DFT-r2SCAN predicts that orthorhombic Cs2CaICl3 in Immm (remark: doubtful: the cell and its end members may not have kept one structure) has a ΔE_mix vs. I4/mmm Cs2CaI4 and I4/mmm Cs2CaCl4 of 63.15 meV per atom.

DFT-r2SCAN gives tetragonal Cs2CaI2Cl2 in I4/mmm (remark: doubtful: the cell and its end members may not have kept one structure) a ΔE_mix vs. I4/mmm Cs2CaI4 and I4/mmm Cs2CaCl4 of 76.97 meV per atom.